DFT results

Compound, Space group, Case, Functional, Remark, Isotropic ¹⁷O hyperfine coupling a [MHz], Axial ¹⁷O hyperfine coupling b (A∥ = a + 2b) [MHz], Quadrupole coupling eQVzz/h of ¹⁷O [MHz], Net spin on the atom (in its Voronoi cell) [electrons]
monoclinic HfO2, P21/c, "Ta on Hf's site, charge -1, spin 1, about C1 symmetry, nucleus: O with 3 Hf at 2.13 to 2.23 Å and 1 Ta at 2.21 Å, 2.21 Å from the atom with the most spin", DD-PBE0 on HSE06 geometries, -, 1.83, -2.10, -0.99, 0.079
α-quartz silicon(IV) oxide, -, "Ag_Si center, charge 0, spin 1/2, about C2 symmetry, nucleus: O with 1 Si at 1.61 Å and 1 Ag at 1.89 Å, 2.83 Å from the atom with the most spin, mean of 2 alike", DD-PBE0 on HSE06 geometries, "HSE06, which gave the structure, may spread the hole too far", -9.58, 11.6, -7.63, -0.056